Simulation summary

## Mo$_{6}$SbS$_{8}$ (R$\bar{3}$, No. 148)
r²SCAN results
remark: doubtful
average DOS within approximately ±0.4 eV of the Fermi level: 0.356 states/eV per atom

## NbRuB (P-62m), S substituting for B (9-fold site), 11.1% S
GGA-PBE results
average DOS within approximately ±0.4 eV of the Fermi level: 0.481 states/eV per atom

## NiAs-type AuSn
rSCAN results
average DOS within approximately ±0.4 eV of the Fermi level: 0.328 states/eV per atom

## Cu-Al compound Cu$_{3}$Al (Pmmn, No. 59), neutral V$_\text{Al}$, supercell of 32 atoms
r²SCAN results
average DOS within approximately ±0.4 eV of the Fermi level: 0.296 states/eV per atom

## rhombohedral Bi (R-3m), Sb substituting for Bi, 3.12% Sb
GGA-PBEsol results
average DOS within approximately ±0.4 eV of the Fermi level: 0.287 states/eV per atom

## hafnium titanium selenide (HfTiSe$_{4}$) (P$\bar{3}$m1, No. 164), Cl$_\text{Se}$ (next to 3 Hf), x_Cl = 25%
LDA (VWN) results
average DOS within approximately ±0.4 eV of the Fermi level: 0.461 states/eV per atom

## palladium tantalum niobium sulfide (PdTaNbS$_{6}$) (Cm, No. 8), neutral H$_\text{i}$, supercell of 27 atoms
LDA results
average DOS within approximately ±0.4 eV of the Fermi level: 0.189 states/eV per atom

## PbSiGe$_{2}$ (P3m1, No. 156), neutral V$_\text{Pb}$ (next to 4 Ge), supercell of 32 atoms
LAK results
average DOS within approximately ±0.4 eV of the Fermi level: 0.254 states/eV per atom

## hafnium zirconium niobium sulfide (Hf$_{2}$ZrNb$_{2}$S$_{10}$), Sb$_\text{S}$ (site 6 of 10) in a sheet, x_Sb = 10%
LDA results
average DOS within approximately ±0.4 eV of the Fermi level: 0.341 states/eV per atom

## Si$_{2}$CGe (P3m1, No. 156), neutral V$_\text{Ge}$ (site 3 of 3), supercell of 36 atoms
LDA results
average DOS within approximately ±0.4 eV of the Fermi level: 0.166 states/eV per atom

## SrCaTiRuO$_{6}$ (Pmmm, No. 47)
r²SCAN+rVV10 results
average DOS within approximately ±0.4 eV of the Fermi level: 0.272 states/eV per atom
degree of spin polarisation around E$_{F}$: -15.15 %
largest atomic spin magnetic moment: 0.632 μB

## Ta$_{2}$PbSiGe$_{4}$ (P$\bar{4}$2m, No. 111)
r²SCAN results
average DOS within approximately ±0.4 eV of the Fermi level: 0.562 states/eV per atom

## fcc gold, neutral H$_\text{i}$, supercell of 27 atoms
r²SCAN results
remark: doubtful
average DOS within approximately ±0.4 eV of the Fermi level: 0.285 states/eV per atom

## C15 ZrV$_{2}$ (Fd$\bar{3}$m, No. 227)
WC results
average DOS within approximately ±0.4 eV of the Fermi level: 1.742 states/eV per atom

## Y-Ni compound YNi$_{5}$ (P6/mmm, No. 191)
GGA-PBE results
average DOS within approximately ±0.4 eV of the Fermi level: 1.117 states/eV per atom
degree of spin polarisation around E$_{F}$: -18.24 %
largest atomic spin magnetic moment: 0.242 μB

## ZrTa5C6 (C2/m)
r²SCAN results
average DOS within approximately ±0.4 eV of the Fermi level: 0.293 states/eV per atom

## scandium titanium hydride (ScTiH$_{4}$) (R$\bar{3}$m, No. 166), neutral Sc$_\text{Ti}$, supercell of 24 atoms
LDA results
average DOS within approximately ±0.4 eV of the Fermi level: 0.293 states/eV per atom

## Cu-Au compound Cu$_{3}$Au$_{5}$ (I4/mmm, No. 139), neutral Au$_\text{Cu}$ (next to 8 Au and 4 Cu), supercell of 32 atoms
PW91 results
average DOS within approximately ±0.4 eV of the Fermi level: 0.272 states/eV per atom

## zirconium trichloride (P6$_{3}$/mcm, No. 193), at a (0001) biaxial strain of +1.6%
rev-vdW-DF2 results
remark: doubtful: the k-points may have missed a band edge, or a crossing of bands
average DOS within approximately ±0.4 eV of the Fermi level: 0.506 states/eV per atom

## CoCuBC (Amm2)
GGA-PBEsol results
average DOS within approximately ±0.4 eV of the Fermi level: 0.550 states/eV per atom

## niobium tungsten sulfide (NbW$_{3}$S$_{8}$) (Cm, No. 8)
r²SCAN+D3(BJ) results
average DOS within approximately ±0.4 eV of the Fermi level: 0.283 states/eV per atom

## Ru-Ga compound Ru$_{3}$Ga$_{4}$ (P$\bar{1}$, No. 2), neutral V$_\text{Ga}$ (7-fold site), supercell of 35 atoms
r²SCAN results
average DOS within approximately ±0.4 eV of the Fermi level: 0.683 states/eV per atom

## Fe-Co-Ni compound Fe$_{2}$CoNi (P4/mmm, No. 123), Cu$_\text{Co}$, x_Cu = 25%
LDA results
average DOS within approximately ±0.4 eV of the Fermi level: 1.214 states/eV per atom
degree of spin polarisation around E$_{F}$: -66.43 %
total spin moment per cell: 29.08 μB
largest atomic spin magnetic moment: 2.643 μB

## Ru-Ni-Al compound RuNiAl$_{2}$ (P4/mmm, No. 123), neutral V$_\text{Ru}$, supercell of 32 atoms
GGA-PBE results
average DOS within approximately ±0.4 eV of the Fermi level: 0.426 states/eV per atom

## WMoRu6 (P-6m2), neutral W-on-Ru antisite (site 2 of 2), 24-atom cell
RPBE results
average DOS within approximately ±0.4 eV of the Fermi level: 0.916 states/eV per atom

## Hf3Zr3N4 (Cm)
WC results
average DOS within approximately ±0.4 eV of the Fermi level: 0.464 states/eV per atom

## monoclinic BaBiO3 (C2/m), N substituting for O (3-fold site), 16.7% N
r²SCAN results
average DOS within approximately ±0.4 eV of the Fermi level: 0.123 states/eV per atom

## K2PdH4 (I4/mmm), neutral Pd vacancy, 35-atom cell
GGA-PBE results
remark: doubtful: the average over energy may be far from the value at the Fermi level itself, and can even change the other way
average DOS within approximately ±0.4 eV of the Fermi level: 0.196 states/eV per atom

## tungsten chromium silicide (WCrSi$_{4}$) (C2/m, No. 12), Mn$_\text{Cr}$, 1 out of 6
GGA-PBEsol results
average DOS within approximately ±0.4 eV of the Fermi level: 0.201 states/eV per atom
degree of spin polarisation around E$_{F}$: 6.47 %
total spin moment per cell: 0.337 μB
largest atomic spin magnetic moment: 0.285 μB

## Nb$_{6}$SiC$_{2}$N$_{3}$ (Amm2, No. 38)
GGA-PBE results
average DOS within approximately ±0.4 eV of the Fermi level: 0.522 states/eV per atom

## SnTe2, sheet
revPBE results
average DOS within approximately ±0.4 eV of the Fermi level: 0.464 states/eV per atom

## MoSiAs (P4/nmm, No. 129), Sb$_\text{Si}$, 1 out of 8
GGA-PBE results
average DOS within approximately ±0.4 eV of the Fermi level: 0.549 states/eV per atom